Relaxed structures from a DFT study of these cases:
- the reaction Mg(CH3COO)* + F* + CH3COOH(g) → Mg(CH3COO)2* + HF(g) at a top Mg atom (originally bonded to 5 F) on MgF2(110)
- the reaction Mg(CH3COO)2* → Mg vacancy + Mg(CH3COO)2(g) at a top Mg atom (originally bonded to 5 F) on MgF2(110)
- the reaction Mg* + 2 F* → Mg vacancy + MgF2(g) at a top Mg atom (originally bonded to 5 F) on MgF2(110)
- the reaction Mg* + 2 F* + 2 CH3COOH(g) → Mg vacancy + Mg(CH3COO)2(g) + 2 HF(g) at a top Mg atom (originally bonded to 5 F) on MgF2(110)
- the vacancy left by removing a top Mg atom (originally bonded to 5 F) and 2 F on MgF2(110)
- the etch reaction MgF2(s) + 2 CH3COOH(g) → Mg(CH3COO)2(g) + 2 HF(g) of bulk MgF2 (P42/mnm)
- a top Mg atom (originally bonded to 5 F) carrying 1 CH3COO (the surface has 1 F fewer) on MgF2(110)
- a top Mg atom (originally bonded to 5 F) carrying 2 CH3COO (the surface has 2 F fewer) on MgF2(110)

They can include metastable forms and reference structures, such as a clean host or a free molecule. Learned potentials proposed many of the starting structures, and made any amorphous part.

A slab (C4F94H6Mg48O4), relaxed in r2SCAN+rVV10 with the first 40 atoms held:
156
Lattice="13.0206 0 0 6.5103 12.1487 0 0 0 30" pbc="T T F"
F 0.002 -0.001 6
F 6.512 -0.001 6
F 6.512 3.036 6
F 13.023 3.036 6
F 6.512 6.074 6
F 13.022 6.073 6
F 6.512 9.111 6
F 13.022 9.111 6
Mg 6.51 1.518 7.135
Mg 13.02 1.518 7.135
Mg 6.51 4.555 7.135
Mg 13.02 4.555 7.135
Mg 6.51 7.592 7.135
Mg 13.02 7.592 7.135
Mg 6.51 10.629 7.135
Mg 13.02 10.629 7.135
F 2.028 1.517 7.167
F 4.482 1.518 7.162
F 8.538 1.517 7.167
F 10.992 1.518 7.162
F 4.481 4.555 7.162
F 8.538 4.554 7.167
F 10.992 4.554 7.162
F 15.048 4.555 7.167
F 4.481 7.592 7.163
F 8.538 7.591 7.167
F 10.992 7.591 7.162
F 15.048 7.592 7.167
F 8.538 10.629 7.167
F 10.992 10.629 7.162
F 15.048 10.629 7.167
F 17.503 10.629 7.162
Mg 3.255 -0.001 7.346
Mg 9.765 -0.001 7.346
Mg 3.255 3.036 7.346
Mg 9.765 3.036 7.346
Mg 3.255 6.074 7.346
Mg 9.765 6.073 7.346
Mg 9.765 9.11 7.346
Mg 16.275 9.111 7.346
F 6.498 0.004 8.544
F 13.006 0.002 8.549
F 6.5 3.036 8.547
F 6.5 6.07 8.543
F 6.493 9.108 8.547
F 13.002 9.109 8.548
F 13.008 3.037 8.552
F 13.008 6.073 8.553
F 3.289 0.02 9.259
F 9.796 0.002 9.253
F 3.295 3.045 9.284
F 9.795 3.035 9.256
F 3.288 6.061 9.276
F 9.795 6.072 9.256
F 9.801 9.106 9.252
F 16.305 9.098 9.256
Mg 0.022 -0.001 10.53
F 1.309 1.518 10.502
F 7.825 1.515 10.488
Mg 9.783 1.516 10.525
Mg 6.535 3.035 10.515
Mg 13.05 3.037 10.536
F 7.826 4.555 10.49
Mg 9.783 4.554 10.524
F 14.334 4.555 10.505
Mg 6.532 6.083 10.509
Mg 13.047 6.069 10.536
F 7.825 7.602 10.476
Mg 9.778 7.593 10.525
F 14.324 7.596 10.507
Mg 6.521 9.113 10.531
Mg 13.03 9.109 10.528
F 7.816 10.623 10.477
Mg 9.77 10.63 10.508
F 14.33 10.621 10.472
Mg 16.286 10.627 10.514
Mg 13.041 12.14 10.513
Mg 3.265 1.535 10.579
F 5.234 1.521 10.594
F 11.739 1.522 10.577
Mg 3.272 4.552 10.603
F 5.24 4.552 10.596
F 11.738 4.551 10.574
F 5.225 7.59 10.571
F 11.735 7.581 10.572
Mg 16.28 7.583 10.554
F 11.731 10.633 10.554
F 18.244 10.636 10.561
F 9.742 3.035 11.798
F 9.733 6.072 11.798
F 16.222 6.09 11.849
F 9.747 9.111 11.795
F 16.259 9.136 11.791
F 9.698 12.113 11.782
F 16.241 12.145 11.796
F 3.179 3.038 11.885
F 6.686 3.025 12.516
F 13.132 3.046 12.533
F 13.114 6.039 12.529
F 6.668 6.119 12.483
F 6.609 9.128 12.516
F 13.066 9.12 12.511
F 6.596 12.146 12.518
F 13.17 12.104 12.49
F 4.583 1.402 13.566
F 4.591 4.585 13.559
Mg 9.828 3.028 13.702
Mg 9.791 6.076 13.703
Mg 9.8 9.108 13.704
Mg 16.3 9.127 13.701
Mg 9.781 12.132 13.685
Mg 16.293 12.146 13.703
Mg 6.544 1.475 13.819
F 11.024 1.49 13.793
Mg 6.557 4.592 13.788
F 11.015 4.568 13.808
Mg 3.389 6.128 13.802
F 11.03 7.59 13.822
F 4.57 7.678 13.779
Mg 13.073 1.507 13.922
Mg 3.419 2.994 13.871
Mg 13.032 4.535 13.931
Mg 6.557 7.613 13.929
Mg 13.067 7.59 13.909
F 15.074 7.633 13.856
Mg 6.544 10.631 13.935
F 8.574 10.615 13.949
F 11.029 10.623 13.853
Mg 13.049 10.619 13.933
F 17.537 10.642 13.855
F 2.09 1.497 14.003
F 8.566 1.541 13.985
F 8.571 4.531 13.972
F 8.582 7.587 13.975
F 15.077 10.64 13.967
O 15.104 4.51 14.451
F 6.487 0.026 15.046
F 6.477 6.039 15.021
F 13.009 0 15.073
O 6.31 3.043 15.137
F 12.8 3.008 15.062
F 12.924 6.077 15.068
F 6.534 9.116 15.082
F 13.007 9.1 15.067
C 15.363 4.943 15.693
O 4.175 2.933 15.767
O 16.163 5.876 15.813
C 5.378 3.134 16.028
H 14.589 3.239 16.716
C 14.693 4.311 16.856
H 13.688 4.732 16.925
H 6.11 4.595 17.334
C 5.794 3.549 17.4
H 6.656 2.966 17.723
H 15.251 4.551 17.757
H 4.975 3.458 18.106

A slab (C4F94H6Mg48O4), relaxed in r2SCAN+rVV10 with the first 40 atoms held:
156
Lattice="13.0206 0 0 6.5103 12.1487 0 0 0 30" pbc="T T F"
F 0.002 -0.001 6
F 6.512 -0.001 6
F 6.512 3.036 6
F 13.023 3.036 6
F 6.512 6.074 6
F 13.022 6.073 6
F 6.512 9.111 6
F 13.022 9.111 6
Mg 6.51 1.518 7.135
Mg 13.02 1.518 7.135
Mg 6.51 4.555 7.135
Mg 13.02 4.555 7.135
Mg 6.51 7.592 7.135
Mg 13.02 7.592 7.135
Mg 6.51 10.629 7.135
Mg 13.02 10.629 7.135
F 2.028 1.517 7.167
F 4.482 1.518 7.162
F 8.538 1.517 7.167
F 10.992 1.518 7.162
F 4.481 4.555 7.162
F 8.538 4.554 7.167
F 10.992 4.554 7.162
F 15.048 4.555 7.167
F 4.481 7.592 7.163
F 8.538 7.591 7.167
F 10.992 7.591 7.162
F 15.048 7.592 7.167
F 8.538 10.629 7.167
F 10.992 10.629 7.162
F 15.048 10.629 7.167
F 17.503 10.629 7.162
Mg 3.255 -0.001 7.346
Mg 9.765 -0.001 7.346
Mg 3.255 3.036 7.346
Mg 9.765 3.036 7.346
Mg 3.255 6.074 7.346
Mg 9.765 6.073 7.346
Mg 9.765 9.11 7.346
Mg 16.275 9.111 7.346
F 13.012 -0.001 8.545
F 6.515 6.074 8.545
F 13.013 6.074 8.548
F 13.024 12.147 8.548
F 6.515 3.037 8.552
F 13.012 3.035 8.552
F 6.509 9.111 8.551
F 13.019 9.111 8.551
F 3.255 0.03 9.266
F 3.257 3.036 9.271
F 9.767 3.036 9.255
F 3.259 6.043 9.266
F 9.766 6.077 9.257
F 9.769 9.112 9.254
F 16.275 9.109 9.254
F 16.278 12.144 9.257
F 7.81 1.515 10.537
Mg 9.765 1.514 10.522
F 11.721 1.517 10.542
Mg 6.503 3.035 10.531
Mg 13.028 3.038 10.531
F 7.811 4.556 10.54
Mg 9.766 4.558 10.521
F 11.721 4.557 10.539
Mg 6.51 6.079 10.515
Mg 13.025 6.076 10.523
F 5.214 7.597 10.527
F 7.812 7.596 10.528
Mg 9.767 7.599 10.528
F 11.722 7.593 10.537
F 14.317 7.597 10.526
Mg 16.276 7.579 10.51
Mg 6.511 9.111 10.537
Mg 13.021 9.111 10.536
F 7.807 10.624 10.524
Mg 9.766 10.643 10.509
F 11.725 10.624 10.528
F 14.32 10.628 10.535
Mg 16.275 10.622 10.528
F 18.23 10.625 10.53
Mg 6.511 12.142 10.515
Mg 13.016 12.145 10.523
F 1.283 1.512 10.557
F 5.224 1.515 10.554
Mg 3.254 1.56 10.617
Mg 3.257 4.512 10.618
F 5.228 4.56 10.559
F 14.307 4.558 10.552
F 9.765 3.036 11.79
F 9.768 6.077 11.801
F 16.268 6.103 11.798
F 9.764 9.118 11.799
F 16.277 9.103 11.8
F 9.772 12.118 11.798
F 16.273 12.144 11.802
F 3.255 3.036 11.873
F 6.568 3.028 12.538
F 12.964 3.044 12.538
F 6.534 6.108 12.502
F 13.016 6.091 12.515
F 6.511 9.111 12.532
F 13.022 9.111 12.529
F 13.027 12.13 12.515
F 19.509 12.113 12.502
Mg 3.25 0.019 13.693
Mg 9.766 3.036 13.688
Mg 3.261 6.053 13.693
Mg 9.775 6.079 13.707
Mg 9.766 9.125 13.708
Mg 16.276 9.097 13.708
Mg 16.267 12.142 13.707
Mg 13.034 1.485 13.825
Mg 6.498 4.587 13.825
F 2.004 1.477 13.869
F 4.491 1.475 13.945
Mg 6.485 1.494 13.871
F 8.533 1.524 13.9
F 10.992 1.516 13.879
F 10.999 4.548 13.899
F 4.508 4.595 13.868
F 8.54 4.557 13.879
Mg 13.047 4.578 13.872
F 15.041 4.598 13.946
F 4.49 7.588 13.914
Mg 6.513 7.595 13.945
F 8.544 7.597 13.914
F 10.994 7.602 13.903
Mg 13.024 7.594 13.944
F 15.048 7.585 13.917
Mg 6.509 10.626 13.946
F 8.533 10.633 13.915
F 10.994 10.636 13.915
Mg 13.019 10.627 13.944
F 15.048 10.62 13.903
F 17.498 10.624 13.916
Mg 3.255 3.036 14.497
F 6.559 0.016 15.073
F 12.984 0.029 15.063
F 6.547 6.043 15.063
F 12.972 6.056 15.074
F 6.512 9.11 15.092
F 13.021 9.111 15.088
O 12.981 3.015 15.184
O 6.551 3.057 15.184
O 1.97 2.924 16.14
O 4.541 3.15 16.14
C 13.758 2.894 16.218
C 5.773 3.181 16.217
H 12.531 1.741 17.486
C 13.078 2.685 17.534
C 6.453 3.395 17.533
H 6.991 4.345 17.482
H 7.189 2.607 17.695
H 12.35 3.481 17.697
H 13.798 2.656 18.346
H 5.733 3.419 18.345
